{"compound": "wurtzite GaN with Dy on 4.17% of the cation sites", "system": "stress-free, one quasi-random Ga46Dy2N48 cell", "method": "HSE06", "remark": "not checked against measurements", "open-circuit longitudinal sound velocity along the c axis [km/s]": 7.74}